DFT results

Within hybrid DFT (HSE06), F on Se's site in Cu2ZnSiSe4 in Pmn21 (site 2a at 0 0.35 0.87) is found to have a transition level (+/-) above Ev of 1.33 eV and a transition level (+/-) below Ec of 0.42 eV.
Within DD-RSH-CAM, S vacancy in Zn3Se2S in Cc is found to have a transition level (2+/0) above Ev of 1.71 eV, a transition level (2+/0) below Ec of 1.60 eV, a transition level (0/2-) above Ev of 2.99 eV and a transition level (0/2-) below Ec of 0.32 eV.